DFT results

Co5Ti3P4 (Pm, monoclinic)
functional: DFT-r2SCAN
nearest-neighbour Co–P distance: 2.19 Å
nearest-neighbour Ti–P distance: 2.47 Å

BeRb2Cs2As2 (R-3m, rhombohedral)
functional: DFT-r2SCAN
r²SCAN energy gap without spin-orbit interaction: 1.16 eV

C11H8Cl2N2OS (P-1, triclinic)
functional: r2SCAN + spin-orbit coupling
hole-band spin splitting: 0.00 meV
spin-splitting parameter α of the valence band: 0.00 eV Å
conduction-band spin splitting: 0.00 meV
conduction-band spin-splitting constant α: 0.00 eV Å

NpSm3Rb4S8 (R-3m, rhombohedral)
functional: r2SCAN+rVV10
atomic volume: 28.3 Å³/atom

InSr4Ba3 (P4/mmm, tetragonal)
functional: DFT-r2SCAN
d ln μ/d ln V of the magnetic moment μ: -0.19
bulk modulus: 12.6 GPa

In3Pd2Sr4 (C2/m, monoclinic)
functional: DFT-r2SCAN
PDOS(EF) of strontium 4d orbitals per eV per atom of Sr: 0.41
PDOS(EF) of palladium 4d orbitals per eV per atom of Pd: 0.15
PDOS(EF) of indium 5s orbitals per eV per atom of In: 0.037
PDOS(EF) of indium 5p orbitals per eV per atom of In: 0.48

MgBa2P2 (Ibam, orthorhombic)
functional: r2SCAN+rVV10
elastic constant C44: 15.5 GPa
elastic constant C55: 21.1 GPa
elastic constant C66: 18.9 GPa

BiPt2La4 (Cmcm, orthorhombic)
functional: DFT-r2SCAN
number of 6s electrons per bismuth atom in filled states: 1.6
band center ε_6s − EF of occupied Bi states: -10.68 eV
number of 6p electrons per bismuth atom in filled states: 3.7
band center ε_6p − EF of occupied Bi states: -2.17 eV

YMg6Zr (P4/mmm)
functional: DFT-r2SCAN
elastic constant C11: 67.4 GPa
elastic constant C12: 35.7 GPa
elastic constant C13: 40.9 GPa
elastic constant C33: 62.5 GPa
elastic constant C44: 48.3 GPa
elastic constant C66: 44.9 GPa

Sc5Ir4Sn (P4/mmm)
functional: DFT-r2SCAN
Drude plasma frequency: 3.70 eV
Fermi velocity vF (rms): 6.33 ×10⁵ m/s
interconnect figure of merit ρλ: 24.0 ×10⁻¹⁶ Ω m²
minimum plasma frequency: 3.53 eV
Drude plasma energy (maximum over directions): 3.78 eV
product of resistivity and electron mean free path along the most favourable axis: 22.9 ×10⁻¹⁶ Ω m²

C4H3Cl2NS (P21/c)
functional: r2SCAN+rVV10 shifted to the HSE06 gap
n (λ = 589 nm, E at 25° to a): 1.63
RI at 589 nm (along b): 1.92
589 nm refractive index for polarization 29° off the c-axis: 2.06

Hg2Nd (P6/mmm, hexagonal)
functional: DFT-r2SCAN
reflectance at 450 nm: 48 %
reflectance at 550 nm: 53 %
reflectance at 633 nm: 59 %
reflectance at 650 nm: 59 %